First-principles data

| Compound | Space group | System | Theory | Remark | Height of the crossing point above the initial-state minimum in the configuration coordinate diagram, hole capture at q = 0 [eV] | Marcus hole-capture barrier, q = 0 [eV] |
|---|---|---|---|---|---|---|
| monoclinic HfO2 | P21/c | C on O's site next to La on Hf's site, on the O site with 3 Hf neighbours at a mean 2.08 Å, net spin 2 μB at charge +1 and 1 μB at charge 0, in a metastable form at charge 0 | HISS | it has rearranged away from the named sites; one charge is never the lowest (negative U); the host also self-traps holes; such barriers missed their lab check, and real ones can be far lower | 1.12 | 1.21 |